According to PBE, ordered Sn0.25Si0.25Ge0.5 (P3m1) (+3% [1-100] uniaxial strain, lateral dimensions fixed) has an average nearest-neighbor distance of 2.521 angstrom, a shortest Si nearest-neighbour distance of 2.432 angstrom and a first-shell Si bond distance (max.) of 2.580 angstrom.

According to PBE, an ultrathin sheet of GeBiInTe4 (under an in-plane biaxial strain of +1%) (remark: doubtful) has a hole eff. mass (directional harmonic avg.) of 0.365 m0.